Computed values

With HSE06-D3(BJ) on r2SCAN+rVV10 geometries, we obtain for monolayer HfSe2 on a polar monolayer of α-In2Se3-type In2S3 (1×1 on 1×1 cells, the polar layer strained to fit, the polar layer's dipole away from HfSe2, which lies on its sixfold side) (remark: not checked against measurements) an electrostatic potential offset of the upper vacuum from the lower vacuum of -1.692 V. With rev-vdW-DF2, we obtain for monolayer GaSe-type AlSe on a polar monolayer of α-In2Se3-type Ga2Se3 (1×1 on 1×1 cells, the polar layer strained to fit, the polar layer's dipole towards GaSe-type AlSe, which lies on its fourfold side) (remark: not checked against measurements) an electrostatic potential offset of the upper vacuum from the lower vacuum of 1.158 V.